First-principles data

With SOGGA11, we obtain for Hf2MnO3 (P-62c) an E_f of -1.92 eV/atom.
Calculations on Si2CGe (Fmm2) with BEEF-vdW yield a density of electronic states g(E) within roughly 0.2 eV on either side of the Fermi level of 0.039 states/eV per atom.
Calculations on CdInGaGeN4 (I-4) with DFT (PBEsol) yield a harmonic average of the effective mass of holes over crystal directions of 0.205 m_0, a Hill-averaged shear modulus G_H of 73.61 GPa, a Young's modulus E in the Hill approximation of 191.4 GPa, a maximum zone-centre vibrational frequency of the computational cell of 703.9 cm^-1, a mixing enthalpy with respect to I-42m CdIn2GeN4 and I-42m CdGa2GeN4 of -5.935 meV/atom and a ν_H of 0.300.
With WC, we obtain for the (010) surface of Sn5GeSe6 (C2/m) (12.5 Å film) a VBM depth below vacuum of 4.44 eV.